Computed values

Li3Ta3Se4S2 (R3m), metal: Li, role: anode; r²SCAN; mean voltage with Li down to 0.05 V 1.25 V; capacity for Li down to 0.05 V 256 mAh/g; change of volume with Li down to 0.05 V 75 %
NdNi2As2 (P4/nmm); GGA-PBE (remark: 4f moments left out); magnetic moment 0.0 μB/atom
SrCu3Mn4O12 (Im-3); r²SCAN; density 6.08 g/cm³; energy above competing phases 2 meV/atom; cohesive energy 4.81 eV/atom
KAlO2 (Pna21); GGA-PBE; density 2.70 g/cm³; energy above competing phases -140 meV/atom; cohesive energy 5.18 eV/atom
Cs2Ag2BeP2 (C2/m); HSE; magnetic moment 0.0 μB/atom
Rb2LiAlF6 (Fm-3m), compare: structure; LDA; calculated band gap in LDA 7.96 eV
LiSc2Ir (Fm-3m); r²SCAN; formation energy -0.7 eV/atom
V4NiZnB4 (Pmm2); r²SCAN; volume 10 Å³/atom